Simulation summary

When SO₂Cl₂/Cu(111), clean surface (coverage 1.14 per nm², reacted: split into SO2 (on Cu) and 2 × Cl (on Cu), 2 S-Cl bonds opened) is calculated with rev-vdW-DF2, the shortest Cl(adsorbate)-Cu(surface) bond length is 2.36 Å.